Compound & Case & Theory & Remark & Peak cross-section of the O K-edge absorption (1st of 2 peaks) [Mb] & Peak cross-section of the O K-edge absorption (2nd of 2 peaks) [Mb] \\
\hline
amorphous In-Ga-Zn oxide (In:Ga:Zn = 1:3:6) & O atom (neighbours Zn at 1.89 Å (which has 4 O), Zn at 1.89 Å (4 O), In at 2.02 Å (5 O)), defect-free, quenched sample 7, 1 eV broadening, energy scale calibrated to ZnO's measured peak & r2SCAN with half a core hole & not checked against measurements; a learned potential made the glass & 1.39 & 0.68 \\